compound & symmetry & method & softest optical mode frequency at q = 0 (negative if unstable) [cm^-1] \\
\hline
AlPO$_4$ & I$\bar{4}$ & MACE-MPA-0 (machine-learned potential) & 106.5 \\